Formula  Space group  Method  Remark  Result  observed
K2SeBr6  P4/mnc, No. 128  HSE  -  calculated minimum direct band gap 2.83 eV  -
Tl2CO3  C2/m  HSE  -  calculated minimum direct band gap 4.46 eV; ρ 6.22 g/cm³; energy above the convex hull of competing phases -195 meV atom⁻¹  Tl2CO3 (monoclinic, C2/m): density = 7.11 g/cm³ (298 K)
Pb2O(SeO3)  C2/m, No. 12  HSE  -  calculated minimum direct band gap 3.81 eV  -
HgCo2O4  Fd-3m, No. 227  r2SCAN+U  -  calculated minimum direct band gap 2.21 eV  -
LaTmO3  Pnma, No. 62  HSE  4f levels left out  calculated minimum direct band gap 6.45 eV  -
AlSiTe3  P-31m  HSE  -  calculated minimum direct band gap 1.77 eV  -
Na4TiS4  Pnma, No. 62  HSE  -  calculated minimum direct band gap 3.68 eV  -
KNaSe  P4/nmm, No. 129  r2SCAN+rVV10  -  calculated minimum direct band gap 2.69 eV  -
RbTlI2Br2  I4mm, No. 107  HSE  -  calculated minimum direct band gap 2.94 eV  -
SmTaO4  P2/c  HSE  4f levels left out  calculated minimum direct band gap 6.02 eV  SmTaO4 (C2/c): optical gap = 3.68 eV (diffuse reflectance)
KIO2F2  Pca21, No. 29  HSE  -  calculated minimum direct band gap 5.73 eV  -
LaBi2Te3I3  P31m, No. 157  HSE06+D3  -  calculated minimum direct band gap 2.46 eV; ρ 6.50 g/cm³; energy above the convex hull of competing phases 119 meV atom⁻¹  -
BaBeCl4  I41/a  r2SCAN+rVV10  -  calculated minimum direct band gap 5.99 eV  -
AgP2  P21/c, No. 14  HSE  -  calculated minimum direct band gap 1.39 eV; ρ 4.75 g/cm³; energy above the convex hull of competing phases 19 meV atom⁻¹  density = 5.01 g/cm³
NaSbP2Se6  P21, No. 4  HSE  -  calculated minimum direct band gap 2.46 eV  -
AlSbI5  C2/m, No. 12  r2SCAN+D4  -  calculated minimum direct band gap 1.44 eV  -